Calculated properties

Formula, Symmetry, Functional, Maximum zone-centre phonon frequency ω_max of the modelled cell [1/cm]
LiH2OBr, Cmcm, DFT-PBEsol, 3328